Simulation summary

PBEsol gives Al4YZr5 in P4/mmm a bulk elastic modulus of 95 GPa.

r2SCAN gives SrBi2ZrO6 in R-3 a volume per atom of 16 Å³ per atom.

EAM (force field) gives Zr2TiNi in P4/mmm (remark: without LO-TO splitting) a highest-frequency Γ mode without LO–TO splitting of 247 cm^-1.

r2SCAN gives rutile GeO2 in P42/mnm (+2% biaxial strain in the (110) plane, other dimensions held) an avg. NN distance rNN of 1.907 Å, a shortest bond length from Ge to its first coordination sphere of 1.900 Å and a maximum distance from Ge to its first-shell neighbors of 1.955 Å.